Simulation summary

SevenNet-l3i5+D3(BJ) (machine-learned potential) predicts that BaCaF2 in R-3m has a Hill shear modulus of 6.43 GPa, a Hill Young's modulus E_H of 18.13 GPa, an elastic constant C11 of 49.23 GPa, an elastic constant C12 of 38.13 GPa, an elastic constant C13 of 23.13 GPa and an elastic constant C33 of 43.09 GPa.
GFN1-xTB (tight binding) gives In2Al3P2As3 in R3m a Hill shear modulus of 14.55 GPa, a Hill Young's modulus E_H of 40.58 GPa, an elastic constant C11 of 95.98 GPa, an elastic constant C12 of 48.22 GPa, an elastic constant C13 of 43.54 GPa and an elastic constant C33 of 114.5 GPa.
PET-OMAD-S (machine-learned potential) predicts that arsenopyrite (FeAsS) has a Hill shear modulus of 111.2 GPa, a Hill Young's modulus E_H of 267.3 GPa, an isotropic Poisson ratio (VRH) of 0.201, a longitudinal wave velocity of the polycrystalline aggregate of 6.775 km s⁻¹, a polycrystalline transverse sound velocity of 4.143 km s⁻¹ and a Debye temperature Θ_D from the average sound velocity of 566.4 K.
PET-MAD-S 1.6 (machine-learned potential) predicts that intermetallic MgScTi in P3m1 has a Hill shear modulus of 20.07 GPa, a Hill Young's modulus E_H of 53.57 GPa, an elastic constant C11 of 99.68 GPa, an elastic constant C12 of 39.20 GPa, an elastic constant C13 of 22.52 GPa and an elastic constant C33 of 117.8 GPa.
SevenNet-l3i5+D3(BJ) (machine-learned potential) gives BeZnTeS in Pm a Hill shear modulus of 27.32 GPa, a Hill Young's modulus E_H of 71.42 GPa, a maximum phonon frequency at Γ (simulation cell) of 476.4 cm-1, a mixing energy relative to BeZnTe2 and BeZnS2 in the Pmn21 structure of 83.00 meV/atom, an isotropic Poisson ratio (VRH) of 0.307 and a longitudinal wave velocity of the polycrystalline aggregate of 4.563 km s⁻¹.
HSE06 predicts that SnGe4C in I-4m2 (remark: doubtful: the cell is unstable against strain in DFT) has a Hill shear modulus of 48.44 GPa, a Hill Young's modulus E_H of 121.5 GPa, an elastic constant C11 of 136.4 GPa, an elastic constant C12 of 53.83 GPa, an elastic constant C13 of 53.66 GPa and an elastic constant C33 of 145.4 GPa.
PET-OMAD-S (machine-learned potential) predicts that Ag3NbSe2Te2 in Cmm2 has a Hill shear modulus of 11.75 GPa, a Hill Young's modulus E_H of 30.41 GPa, an isotropic Poisson ratio (VRH) of 0.294, a longitudinal wave velocity of the polycrystalline aggregate of 2.637 km s⁻¹, a polycrystalline transverse sound velocity of 1.423 km s⁻¹ and a Debye temperature Θ_D from the average sound velocity of 152.7 K.
PBEsol gives MgZn3SeTe2S in Pm a Hill shear modulus of 21.59 GPa, a Hill Young's modulus E_H of 56.88 GPa, an isotropic Poisson ratio (VRH) of 0.317, a longitudinal wave velocity of the polycrystalline aggregate of 4.093 km s⁻¹ and a polycrystalline transverse sound velocity of 2.117 km s⁻¹.
PBEsol gives AgAlSiTe3Se in P1 a Hill shear modulus of 19.06 GPa, a Hill Young's modulus E_H of 48.20 GPa, a maximum phonon frequency at Γ (simulation cell) of 378.0 cm-1, a mixing energy relative to AgAlSiTe4 and AgAlSiSe4 in the I-4 structure of 8.888 meV/atom, an isotropic Poisson ratio (VRH) of 0.264 and a longitudinal wave velocity of the polycrystalline aggregate of 3.362 km s⁻¹.
MACE-MPA-0 (machine-learned potential) predicts that cadmium indium oxide (Cd2In2O5) in R3m has a Hill shear modulus of 26.11 GPa, a Hill Young's modulus E_H of 72.90 GPa, an elastic constant C11 of 157.9 GPa, an elastic constant C12 of 118.4 GPa, an elastic constant C13 of 79.60 GPa and an elastic constant C33 of 179.4 GPa.
PET-OMAD-S (machine-learned potential) predicts that titanium vanadium palladium germanide (Ti2VPd3Ge3) in Amm2 (remark: not the ground state) has a Hill shear modulus of 63.02 GPa, a Hill Young's modulus E_H of 167.4 GPa, an isotropic Poisson ratio (VRH) of 0.328, a longitudinal wave velocity of the polycrystalline aggregate of 5.404 km s⁻¹, a polycrystalline transverse sound velocity of 2.732 km s⁻¹ and a Debye temperature Θ_D from the average sound velocity of 370.2 K.
LDA gives lead cadmium telluride (Pb3CdTe4) in C2/m a Hill shear modulus of 23.43 GPa, a Hill Young's modulus E_H of 60.95 GPa, an isotropic Poisson ratio (VRH) of 0.301, a longitudinal wave velocity of the polycrystalline aggregate of 3.124 km s⁻¹, a polycrystalline transverse sound velocity of 1.668 km s⁻¹ and a Debye temperature Θ_D from the average sound velocity of 177.2 K.
PET-MAD-S 1.6 (machine-learned potential) predicts that ScMgPd6 in P4/mmm has a Hill shear modulus of 50.97 GPa, a Hill Young's modulus E_H of 135.3 GPa, an elastic constant C11 of 171.5 GPa, an elastic constant C12 of 111.9 GPa, an elastic constant C13 of 110.7 GPa and an elastic constant C33 of 168.3 GPa.
PET-OMat-S (machine-learned potential) gives Al2CS in P-4m2 a Hill shear modulus of 67.00 GPa, a Hill Young's modulus E_H of 167.5 GPa, an elastic constant C11 of 239.9 GPa, an elastic constant C12 of 20.93 GPa, an elastic constant C13 of 75.02 GPa and an elastic constant C33 of 183.0 GPa.
PET-MAD-S 1.6 (machine-learned potential) predicts that Sr5Se2S2Te in Cm has a Hill shear modulus of 29.30 GPa, a Hill Young's modulus E_H of 72.18 GPa, a maximum phonon frequency at Γ (simulation cell) of 217.1 cm-1, a mixing energy relative to Sr5Se4Te and Sr5S4Te in the I4/m structure of 4.782 meV/atom, an isotropic Poisson ratio (VRH) of 0.232 and a longitudinal wave velocity of the polycrystalline aggregate of 4.444 km s⁻¹.
PET-OMat-S (machine-learned potential) gives Ag2CdTiTe4 in I-42m a Hill shear modulus of 8.68 GPa, a Hill Young's modulus E_H of 24.21 GPa, an elastic constant C11 of 45.97 GPa, an elastic constant C12 of 34.29 GPa, an elastic constant C13 of 34.90 GPa and an elastic constant C33 of 47.08 GPa.